{"compound": "Co", "space_group": "Fm-3m", "system": "(111) surface, 8.0 Å film", "method": "PBEsol", "remark": "doubtful", "magnetocrystalline anisotropy energy E_MCA (positive favors an easy axis) [meV per atom]": 0.055, "MCA energy per film area (positive: easy axis, negative: easy plane) [mJ/m²]": 0.682}